Calculated properties

B2 CdSr
functional: r2SCAN meta-GGA
computed band gap: 0.0 eV

ordered Zr0.5Hf0.5Si2 (space group C2/m)
functional: LAK
remark: doubtful: it includes the strain energy of another functional's geometry
formation energy: -0.5 eV/atom

MoPt2-type Ni2V, under 3 GPa pressure
functional: DFT (PBE)
density of states within about 0.2 eV of the Fermi level: 0.886 states/eV per atom
mean Fermi velocity: 3.389 10⁵ m/s
Drude plasma energy (mean over directions): 5.279 eV
resistivity times mean free path, ρλ (mean over directions): 6.691 10⁻¹⁶ Ω m²

intermetallic CoCu (space group P-6m2), under biaxial strain of +1.5% in the (10-10) plane
functional: DFT-LDA
density of states within about 0.2 eV of the Fermi level: 1.166 states/eV per atom
mean Fermi velocity: 2.801 10⁵ m/s
spin polarisation near the Fermi level: -64.94 %
largest spin moment on one atom: 1.434 μB
energy relative to the unstrained cell: 4.613 meV/atom
mean in-plane stress, positive in tension: 4.737 GPa